## In8P3As4Sb in Pm
PBEsol results
arithmetic mean of the Voigt and Reuss shear moduli: 26.52 GPa
VRH-averaged elastic modulus E: 68.87 GPa
Poisson's ratio ν_H in the Hill approximation: 0.299
Vickers hardness predicted by an empirical model: 4.004 GPa
speed of sound (longitudinal, polycrystalline): 4.162 km/s
transverse wave speed c_T in a polycrystalline solid: 2.230 km/s

## Zn4STe3 in I-42m
PBEsol+D3 results
CBM effective mass: 0.11 m_e